First-principles data

r2SCAN+rVV10 gives the reaction O-H* + Hf(MeCp)2Me(OMe) → O-Hf(MeCp)2(OMe)* + CH4 (Hf(MeCp)2Me(OMe) = methoxo(methyl)bis(methylcyclopentadienyl)hafnium) on non-crystalline Ta$_2$O$_5$ with 4.7 surface OH groups per square nanometer (1.27 nm² of surface per supercell) (remark: this method missed its lab check on barriers; one patch of a glass that a learned potential made; the adsorbed molecule has a nearly broken bond; the slab has a lower form) an activation barrier (from the adsorbed state) of 0.56 eV.
r2SCAN+rVV10 gives the reaction Si4H10(g) → Si2H5* + Si2H5* (dissociative adsorption) at the two atoms of one dimer (bare Si and bare Si) on otherwise Cl-covered Si(001)-2×1 (2.36 nm² cell) (remark: this method missed its lab check on barriers; a lower path may exist) an activation barrier (from the adsorbed state) of 0.70 eV, a transition-state energy (relative to the separated reactants) of -0.15 eV, a reverse barrier of 2.54 eV and an overall barrier (largest rise from any state to a later one) of 0.70 eV.
ωB97M-V//r2SCAN+rVV10 predicts that the reaction O-MoOCl3* + H2O + H2O → O-MoOCl2(OH)* + HCl + H2O (co-reactant's ligand exchange; following O-H* + MoOCl4 → O-MoOCl3* + HCl; the grafted Mo is bonded to one O of the surface) on silanol-terminated SiO$_2$(101) in the α-cristobalite structure, α$_{OH}$ = 4.9 OH/nm² (single silanols only) (slab model with a 1.63 nm² lateral cell) (remark: r2SCAN+rVV10 missed its lab check on barriers; a lower path may exist; no saddle was found) has an activation barrier (from the adsorbed state) of 1.57 eV.
r2SCAN+rVV10 predicts that the reaction [C4H7O]* + Ru(chd)(CO)3 → [C4H7O]Ru(chd)(CO)2* + CO (Ru(chd)(CO)3 = tricarbonyl(1,3-cyclohexadiene)ruthenium) at a full inhibitor layer of butanal (bound by butanal → C4H7O* + ½ H2; 5.6 per nm²) on bare TiN(100) (1.78 nm² cell) (remark: not checked against measurements; from a constrained structure, not a true saddle; its electronic state is in doubt) has an activation barrier (from the adsorbed state) of 4.91 eV.
optB88-vdW//r2SCAN+rVV10 predicts that the reaction Mo(CO)5* + H2 → Mo(CO)4(H2)* + CO on amorphous Si3N4 with 4.3 NH2 and 4.3 NH per nm², carrying the product of Mo(CO)6 → Mo(CO)5* + CO (1.16 nm² of surface per supercell) (remark: not checked against measurements; its edge-sharing tetrahedra may be unusually reactive; one patch of a glass that a learned potential made; the ligand could probably leave far faster unaided; the slab has a lower form) has an activation barrier (from the adsorbed state) of 1.44 eV and a transition-state energy (relative to the separated reactants) of 1.30 eV.
r2SCAN+rVV10 gives the etch step *W + *F → WF(g) (the W is an adatom, and takes F from the terrace) on W(110) with its terrace covered by 0.9 F per nm² (periodic surface cell, 1.13 nm² in area) (remark: not checked against measurements; a higher saddle may lie on the way; the saddle may be that of another motion) an activation barrier of 0.40 eV.
r2SCAN+rVV10 predicts that the reaction BCl2* → BCl* + Cl* (decomposition of an adsorbed fragment; the group's Cl moves to a surface Ge atom that is two bonds from its site, and its B atom bonds to a surface Ge atom that is two bonds from its site) at the two atoms of one dimer (Ge-BCl2 and Ge-Cl) on otherwise uncovered germanium (001) surface with 2×1 periodicity (slab model with a 2.56 nm² lateral cell) (remark: this method missed its lab check on barriers) has an activation barrier of 1.23 eV and a reverse barrier of 0.59 eV.
RPBE//r2SCAN+rVV10 gives the reaction Hf(NMe2)4 → C8H23HfN4* + H* (by C-H scission; Hf(NMe2)4 = tetrakis(dimethylamido)hafnium) on clean (111) facet of Pt (1.07 nm² of surface per supercell) (remark: r2SCAN+rVV10 missed its lab check on barriers; its electronic state is in doubt) an activation barrier (from the adsorbed state) of 0.79 eV and a transition-state energy (relative to the separated reactants) of 0.59 eV.
r2SCAN+rVV10 predicts that the reaction NH3(g) + CH3* → NH2* + CH4(g) (exchange with a surface group; the molecule's H atom bonds to the surface group's C atom, and the rest of the molecule stays on the surface) at a surface Ga atom on otherwise uncovered (11$\bar{2}$0) surface of GaN (co-adsorbed H on an adjacent N, slab supercell with 1.14 nm² surface area per side) (remark: not checked against measurements; the products lie above the transition state; the saddle covers only part of the step) has an activation barrier (from the adsorbed state) of 1.79 eV, a transition-state energy (relative to the separated reactants) of -0.03 eV and an overall barrier (largest rise from any state to a later one, desorption included) of 2.01 eV.
RPBE//r2SCAN+rVV10 predicts that the etch step (*Ge)2(*GeH)SiH + H2O(g) → (*Ge)2SiH(OH) + *GeH2 (H2O breaking the Si-Ge dimer bond) on H-terminated Si$_{0.5}$Ge$_{0.5}$(100)-(2×1) surface with one H per dimer atom (initial bond lengths at one Si site: Si–H 1.49 Å, Si–Ge 2.38, 2.39, 2.44 Å, cell area 1.22 nm²) (remark: r2SCAN+rVV10 missed its lab check on barriers; one random arrangement of the alloy) has an activation barrier (from the adsorbed state) of 1.22 eV, a transition-state energy (relative to the separated reactants) of 1.32 eV, a reverse barrier of 1.48 eV and an overall barrier (largest rise from any state to a later one) of 1.32 eV.
r2SCAN+rVV10 predicts that the reaction SiCl2(g) → SiCl2* (addition to dangling bonds; the Si atom bridges the two sites) at two neighbouring top atoms (bare C and bare C) on otherwise H-covered 4H-SiC(000-1) (0.98 nm² cell) (remark: this method missed its lab check on barriers; a spin crossing wasn't calculated; no saddle was found) has an activation barrier (from the start of the path) of 0.00 eV.
ωB97M-V//r2SCAN+rVV10 gives the reaction O-H* + MoO2Cl2 → O-MoO2Cl* + HCl (first ligand exchange) on non-crystalline HfO$_2$ with 6.7 surface OH per nm² (slab model with a 1.19 nm² lateral cell) (remark: r2SCAN+rVV10 missed its lab check on barriers; one patch of a glass that a learned potential made; the saddle may be that of another motion) an activation barrier (from the adsorbed state) of 1.03 eV and a transition-state energy (relative to the separated reactants) of -0.83 eV.